Calculated properties

Compound  Space group  System  Method  Remark  Result
gaseous Y(OH)(OEt)2  -  name: diethoxo(hydroxo)yttrium  binary-encounter-Bethe (BEB) theory on G0W0 levels//ωB97X-D3(BJ)  not checked against measurements  70 eV total electron ionisation (EI) cross-section 22.6 Å²; 100 eV total electron ionisation (EI) cross-section 22.3 Å²; 200 eV total electron ionisation (EI) cross-section 18.1 Å²; 500 eV total electron ionisation (EI) cross-section 10.8 Å²; 1000 eV total electron ionisation (EI) cross-section 6.61 Å²
adsorbate-free Ni (111) facet  -  Cl atom (bonded to 3 Ni of the surface) of the adsorbed product of the step MoCl5 → MoCl4* + Cl*, adsorbed at an areal density of 1.20/nm²  PBEsol ΔSCF on r2SCAN+rVV10 geometries  its lab check passed, but had no case like this; the product may have lower forms  EB(Cl 2p3/2) (EF = 0, calibrated to one experimental line) 198.51 eV
bare Mo(110)  -  N atom (bonded to 2 C and Ta) of intact adsorbed Ta(NtBu)(NEt2)3, coverage 0.65 per nm²  r2SCAN ΔSCF on r2SCAN+rVV10 geometries  its lab check passed, but had no case like this  EB(N 1s) (EF = 0, calibrated to one experimental line) 397.91 eV
A-lanthanum sesquioxide  -  oxygen interstitial (Oᵢ), charge state 0, 6-coordinated O site, Ci but close to C_2h symmetry  RPBE at r2SCAN's lattice  -  length of the defect's O-O bond 1.466 angstrom
α-Al2O3  R-3c  interstitial Mo, net spin 1 μB at charge -1 and 0 μB at charge -2  HISS  one charge is never the lowest (negative U)  configuration coordinate displacement ΔQ for the -1/-2 transition 1.21 amu^½ Å; largest atomic displacement between the -1 and -2 charge states 0.08 angstrom
zircon (ZrSiO₄)  -  pair made of a fluorine-for-oxygen substitution and a phosphorus-for-silicon substitution (F_O–P_Si), charge +1, spin 1/2, about Cs symmetry, nucleus: O with 1 P at 1.54 Å and 2 Zr at 2.27 to 2.28 Å, 1.54 Å from the atom with the most spin  DD-PBE0 on HSE06 geometries  this charge is never the stable one  Fermi contact hyperfine coupling a_iso of ¹⁷O -57.9 MHz; electron–nuclear dipolar coupling constant T for ¹⁷O (A∥ = A_iso + 2T) -15.4 MHz; ¹⁷O NQCC -5.27 MHz; atomic spin population (Voronoi partitioning) 0.085 electrons
W (bcc) sigma-5 (310)[001] symmetric tilt boundary containing Ti  -  0.79 nm² per solute atom  r2SCAN  this method missed its lab check  impurity segregation energy from substitutional solution in bulk tungsten, energetically most favourable site (negative if bound) 0.09 eV
cubic TaC (tantalum(IV) carbide)  Fm3̄m  isolated [100] nanowire with a diameter of 0.62 nm, made, 12 atoms per unit cell, composition Ta₆C₆  RPBE on rescaled r2SCAN geometries  this method missed its lab check on elements' work functions  work function Φ 3.26 eV
bare monoclinic ZrO2(-111)  -  ordered monolayer of the sulfonic acid C6H6O3S (R-SO3H → RSO3* + H*, R = phenyl, H* on a surface anion), 2.25 molecules per nm², 1 per cell  rev-vdW-DF2  this kind of calculation missed its lab check; such tilts were far too large  chain tilt θt away from the perpendicular to the surface 67 °
one O atom on free-standing graphene with a V2 defect  -  -  RPBE-D3(0) on r2SCAN+rVV10 geometries  barely checked against measurements  E(host) + E(free atom) − E(host + atom) at the lowest-energy site 6.53 eV; E(adsorbed) − E(sheet) − ½E(O₂), deepest site -3.64 eV; deepest-site energy with respect to the adsorbed atom on the undefected layer -4.71 eV
normal Ge-Ge bond close to the Ge(001)/GeO₂ interface in model 2  -  Ge side of interface 1, d = 0.0 Å  HISS  one site in one model; shallow levels aren't counted  stable charge q for EV ≤ EF ≤ EC of Ge 0.00 e
clean (100)-oriented TiN surface  -  surface Ti atom (bonded to 5 N, and to Cl of the adsorbate; level with the adsorbate-free surface's top heavy atom) beside reacted SiH3Cl (split into SiH3 (on N and Ti) and Cl (on Ti)), adsorbed at an areal density of 0.86/nm²  PBEsol ΔSCF on r2SCAN+rVV10 geometries  its lab check passed, but had no case like this; its calibration, in a metal, may not carry over; other products may be lower  EB(Ti 2p3/2) (EF = 0, calibrated to one experimental line) 454.91 eV
gas-phase ligand exchange Ir(Me-amd)(CO)2 + Si2H6 → IrH(CO)2 + CH3NC(CH3)N(CH3)SiH2SiH3  -  Me-amd: N,N'-dimethylacetamidinate  transition-state theory with Eckart tunneling on PW6B95-D3(BJ)//ωB97X-D3(BJ)  not checked against measurements  base-10 logarithm of the limiting high-pressure rate constant k∞ in cm³ molecule⁻¹ s⁻¹ at 100 °C -24.5; base-10 logarithm of the limiting high-pressure rate constant k∞ in cm³ molecule⁻¹ s⁻¹ at 200 °C -21.5; base-10 logarithm of the limiting high-pressure rate constant k∞ in cm³ molecule⁻¹ s⁻¹ at 300 °C -20.3; base-10 logarithm of the limiting high-pressure rate constant k∞ in cm³ molecule⁻¹ s⁻¹ at 400 °C -19.6
C-doped AlAs (F-43m, 3.4×10²⁰ cm⁻³, 1.56% of As sites substituted)  -  non-SOC calculation, ordered array of neutral impurities, host at its undoped r2SCAN lattice constants  TASK on r2SCAN geometries  not checked against measurements  impurity scattering potential for holes (rms matrix element times cell volume) at q = 0.48 Å⁻¹ and 0.13 eV from the valence band edge 6 eV Å³
4H-carborundum  -  pair made of a carbon interstitial and hydrogen in an interstitial position (Cᵢ–Hᵢ), total magnetic moment 0 μB for q = +1 and 1 μB for q = 0  r2SCAN  such barriers missed their lab check, and real ones can be far lower  Marcus barrier height for electron trapping at the defect with charge +1 0.88 eV; classical hole capture barrier at charge 0 from the configuration coordinate diagram 0.20 eV; Marcus barrier height for hole trapping at the defect with charge 0 0.17 eV
Si2Cl6 adsorbed on Si-terminated C54-TiSi2(111) precovered with 8.8 Cl per nm²  -  1.36 nm² cell  r2SCAN+rVV10//rev-vdW-DF2  the same calculation in rev-vdW-DF2 missed its lab check on clean surfaces; the surface itself rearranges; the layer rearranges into a lower form than its reference; the layer has a lower arrangement that the search missed; the search may have missed a lower arrangement of the layer; may include a further rebuilding of the surface  binding energy to the surface (negative if bound) -0.49 eV; shift in adsorption energy vs. the clean surface (positive if weaker) 0.01 eV